Simulation summary

r2SCAN+rVV10 run on La5Sb4As (I4/mmm) finished: C_abs/V of a small sphere in water (400–700 nm) = 11 μm²/μm³, C_abs/V of a small sphere in water (700–1350 nm) = 4.9 μm²/μm³
r2SCAN meta-GGA run on Pd5SbP (P4/mmm) finished: C_abs/V of a small sphere in water (400–700 nm) = 16 μm²/μm³, C_abs/V of a small sphere in water (700–1350 nm) = 6.7 μm²/μm³